| compound | symmetry | functional | atomic volume [Å³/atom] |
|---|---|---|---|
| half-Heusler YPdSb | F-43m, no. 216 | r²SCAN | 23.7 |